[DD-r2SCAN] beta-carborundum, N_C-B_Si associate, lowest formation energy configuration for each q (remark: not checked against measurements): relaxation volume (charge 0) = -7.0 Å³, slope of the formation energy with tensile biaxial strain in the (001) plane (charge 0) = 138 meV/%, slope of the formation energy with tensile strain under uniaxial stress along [110] (charge 0, minimum over orientations) = 25 meV/%, slope of the formation energy with tensile strain under uniaxial stress along [110] (charge 0, maximum over orientations) = 121 meV/%
[r2SCAN meta-GGA] polar orthorhombic hafnium dioxide in Pca21, #29, In_Hf defect, lowest formation energy configuration for each q (remark: not checked against measurements): relaxation volume (charge -1, Fermi level at the valence band top) = 3.8 Å³, relaxation volume (charge -1, Fermi level at the conduction band bottom) = 2.1 Å³, slope of the formation energy with tensile biaxial strain in the (001) plane (charge -1, Fermi level at the valence band top) = -60 meV/%, slope of the formation energy with tensile strain under uniaxial stress along [100] (charge -1, Fermi level at the valence band top) = -2 meV/%